Simulation summary

Q: What does HSE give for MnLiN (Pmn21, no. 31)?
A: The maximum spin magnetic moment on a single atom is 1.281 Bohr magnetons.

Q: What does HSE give for PtCuNb16 (Cmmm, no. 65)?
A: The calculated bandgap energy is 0.00 eV.